Computed values

We ran a collision-limit estimate on CCSD(T)//PBE0-D3(BJ) on the gas-phase reaction MoO2(OH)2 → MoO2(OH) + OH (remark: not checked against measurements) and found that its upper bound on log10(k∞/s⁻¹) at 200 °C is -30.4, its upper bound on log10(k∞/s⁻¹) at 300 °C is -21.9 and its upper bound on log10(k∞/s⁻¹) at 400 °C is -15.9.
When the gas-phase reaction AlCl2(NHEt) → AlCl2 + NHEt is calculated with a collision-limit estimate on PBE0-D3(BJ) (remark: not checked against measurements), the upper bound on log10(k∞/s⁻¹) at 200 °C is -24.6, the upper bound on log10(k∞/s⁻¹) at 300 °C is -16.9 and the upper bound on log10(k∞/s⁻¹) at 400 °C is -11.6.
We ran a collision-limit estimate on ωB97M(2)//PBE0-D3(BJ) on the gas-phase reaction Ni(CO)3(NCMe) → Ni(CO)3 + MeCN (NCMe: acetonitrile) (remark: not checked against measurements) and found that its upper bound on log10(k∞/s⁻¹) at 200 °C is 5.3, its upper bound on log10(k∞/s⁻¹) at 300 °C is 7.4 and its upper bound on log10(k∞/s⁻¹) at 400 °C is 8.9.
When the gas-phase reaction AlCl2(NMe2) → AlCl2 + NMe2 is calculated with a collision-limit estimate on ωB97M-V//PBE0-D3(BJ) (remark: not checked against measurements), the upper bound on log10(k∞/s⁻¹) at 200 °C is -23.8, the upper bound on log10(k∞/s⁻¹) at 300 °C is -16.2 and the upper bound on log10(k∞/s⁻¹) at 400 °C is -10.9.
We ran a collision-limit estimate on r2SCAN-D4//PBE0-D3(BJ) on the gas-phase reaction TaBr4 → TaBr3 + Br (remark: not checked against measurements; a ground state's spin is unsure) and found that its upper bound on log10(k∞/s⁻¹) at 200 °C is -24.0, its upper bound on log10(k∞/s⁻¹) at 300 °C is -16.8 and its upper bound on log10(k∞/s⁻¹) at 400 °C is -11.7.
We ran a collision-limit estimate on ωB97M(2)//PBE0-D3(BJ) on the gas-phase reaction Si(NMe2)(OiPr)3 → Si(NMe2)(OiPr)2 + OiPr (remark: not checked against measurements) and found that its upper bound on log10(k∞/s⁻¹) at 200 °C is -37.1, its upper bound on log10(k∞/s⁻¹) at 300 °C is -27.0 and its upper bound on log10(k∞/s⁻¹) at 400 °C is -19.8.
We ran a collision-limit estimate on CCSD(T)//PBE0-D3(BJ) on the gas-phase reaction AgCl(C2Me2) → AgCl + butyne (C2Me2: 2-butyne, butyne: 2-butyne) (remark: not checked against measurements) and found that its upper bound on log10(k∞/s⁻¹) at 200 °C is 3.8, its upper bound on log10(k∞/s⁻¹) at 300 °C is 6.1 and its upper bound on log10(k∞/s⁻¹) at 400 °C is 7.7.
We ran a collision-limit estimate on ωB97M(2)//PBE0-D3(BJ) on the gas-phase reaction SnCl3(OEt) → SnCl2(OEt) + Cl (remark: not checked against measurements) and found that its upper bound on log10(k∞/s⁻¹) at 200 °C is -22.0, its upper bound on log10(k∞/s⁻¹) at 300 °C is -15.2 and its upper bound on log10(k∞/s⁻¹) at 400 °C is -10.4.
We ran a collision-limit estimate on ωB97M-V//PBE0-D3(BJ) on the gas-phase reaction [Sc(SH)3]2 → 2 Sc(SH)3 (remark: not checked against measurements) and found that its upper bound on log10(k∞/s⁻¹) at 200 °C is -3.9, its upper bound on log10(k∞/s⁻¹) at 300 °C is 0.3 and its upper bound on log10(k∞/s⁻¹) at 400 °C is 3.3.
We ran a collision-limit estimate on PBE0-D3(BJ) on the gas-phase reaction HfCl3(StBu) → HfCl3 + StBu (remark: not checked against measurements) and found that its upper bound on log10(k∞/s⁻¹) at 200 °C is -22.2, its upper bound on log10(k∞/s⁻¹) at 300 °C is -15.0 and its upper bound on log10(k∞/s⁻¹) at 400 °C is -9.9.
We ran a collision-limit estimate on ωB97M(2)//PBE0-D3(BJ) on the gas-phase reaction V(NiPr2)4 → V(NiPr2)3 + NiPr2 (remark: not checked against measurements) and found that its upper bound on log10(k∞/s⁻¹) at 200 °C is -3.7, its upper bound on log10(k∞/s⁻¹) at 300 °C is 0.7 and its upper bound on log10(k∞/s⁻¹) at 400 °C is 3.8.
When the gas-phase reaction PHCl2 → PCl2 + H is calculated with a collision-limit estimate on ωB97M-V//PBE0-D3(BJ) (remark: not checked against measurements), the upper bound on log10(k∞/s⁻¹) at 200 °C is -17.1, the upper bound on log10(k∞/s⁻¹) at 300 °C is -11.2 and the upper bound on log10(k∞/s⁻¹) at 400 °C is -7.1.